{"formula": "PtPdSi", "sg": "F-43m", "xc": "DFT-PBEsol", "cell volume per atom [Å^3/atom]": 15.1}
{"formula": "InPb₂BiO₆", "sg": "Fm3̄m", "xc": "SevenNet-l3i5 (machine-learned potential)", "lowest optical-branch frequency at the BZ center (negative for an imaginary mode) [cm⁻¹]": -212.5}
{"formula": "GeF₂", "sg": "Pnma", "case": "uniaxial strain ε = +3% along [010]", "xc": "rev-vdW-DF2", "total energy per atom referenced to zero strain [meV/atom]": 1.370, "applied uniaxial stress (σ > 0 for tension) [GPa]": 1.168}
{"formula": "VCoB₂", "sg": "I4̄m2", "case": "at p = 2.5 GPa", "xc": "optB88-vdW", "average DOS within approximately ±0.2 eV of the Fermi level [states/eV per atom]": 0.497}
{"formula": "GeHfO₄", "sg": "P6₃mc", "xc": "HSE06@PBE", "computed E_g^dir [eV]": 6.260}
{"formula": "ScInN2", "sg": "R-3m", "case": "at 4 GPa", "xc": "DFT-PBE", "lowest optical-branch frequency at the BZ center (negative for an imaginary mode) [cm⁻¹]": 132.6}
{"formula": "RuIrCo", "sg": "Imm2", "case": "uniaxial strain ε = -0.8% along [001]", "xc": "DFT-PBE", "average DOS within approximately ±0.2 eV of the Fermi level [states/eV per atom]": 1.135, "average Fermi velocity [10⁵ m/s]": 3.835, "spin polarisation of the electronic states near the Fermi level [%]": -19.34, "maximum atom-resolved spin moment [μ_B]": 0.935, "total energy per atom referenced to zero strain [meV/atom]": 1.321, "applied uniaxial stress (σ > 0 for tension) [GPa]": -3.956}
{"formula": "Ni₃Sn₃In", "sg": "Cm", "xc": "SevenNet-0 (machine-learned potential)", "remark": "without LO-TO splitting", "highest optical phonon frequency at Γ [cm⁻¹]": 209}